Simulation summary

Calculations on InAlP₂ (P-4m2) with 6.25% of the P sites occupied by Te (1.4×10²¹ cm⁻³) (ordered alloy, periodic array of neutral dopants, at the undoped r2SCAN lattice, no spin-orbit coupling) with HSE06 on r2SCAN geometries (remark: not checked against measurements) yield an rms electron–defect scattering matrix element of the dopant multiplied by supercell volume Ω, for q = 1.11 Å⁻¹ at 0.14 eV from the conduction band edge of 110 eV Å³.

Calculations on B-doped GaN (P63mc, 2.78% of Ga sites substituted, 1.2×10²¹ cm⁻³) (periodic array of neutral dopants, at the undoped r2SCAN lattice, no spin-orbit coupling) with HSE06 on r2SCAN geometries (remark: not checked against measurements) yield an rms electron–defect scattering matrix element of the dopant multiplied by supercell volume Ω, for q = 0.61 Å⁻¹ at 1.21 eV from the conduction band edge of 45 eV Å³.